First-principles data

crystal	theory	remark	result
P4$_2$/mnm magnesium bismuthate (100)/Pbca hafnium oxide (001) interface	r²SCAN+rVV10	-	work of separation 2.31 J m⁻²; shortest interatomic distance across the interface 1.98 Å; interface dipole potential step ΔV -0.292 eV
Pnma strontium hafnate (001)/F$\bar{4}$3m aluminum arsenide (110) interface	r²SCAN+rVV10	-	work of separation 1.86 J m⁻²; shortest interatomic distance across the interface 1.78 Å; interface dipole potential step ΔV -1.62 eV
P4$_2$/mnm titanium dioxide (110)/F$\bar{4}$3m boron nitride (110) interface	r²SCAN+rVV10	-	work of separation 0.377 J m⁻²; shortest interatomic distance across the interface 1.51 Å; interface dipole potential step ΔV -0.848 eV
P4/nmm bismuth oxychloride (001)/R$\bar{3}$m cadmium cyanamide (01$\bar{1}$2) interface	r²SCAN+rVV10	-	work of separation 0.284 J m⁻²; shortest interatomic distance across the interface 3.08 Å; interface dipole potential step ΔV -0.208 eV
P6$_3$/mmc boron nitride (0001)/C2/c niobium pentoxide (001) interface	r²SCAN+rVV10	-	work of separation 0.243 J m⁻²; shortest interatomic distance across the interface 2.66 Å; interface dipole potential step ΔV -0.124 eV
Fm-3m Pt(100) on Fm-3m Cu(100)	r²SCAN+rVV10	-	work of separation 4.10 J m⁻²; shortest interatomic distance across the interface 2.43 Å; Φ(Pt) − Φ(Cu) 1.21 eV
palladium(111) deposited on polar orthorhombic hafnia-type hafnium oxide (210)	r²SCAN+rVV10	this method failed a lab check: a work of adhesion's change between two substrates	work of separation 1.49 J m⁻²; metal–substrate work of adhesion W$_a$ (not exceeding 2σ_metal) 1.49 J m⁻²; contact angle 102 °
Pm$\bar{3}$m barium stannate (100)/P2$_1$/c arsenic triselenide (010) interface	r²SCAN+rVV10	-	work of separation 0.540 J m⁻²; shortest interatomic distance across the interface 2.75 Å; interface dipole potential step ΔV 0.317 eV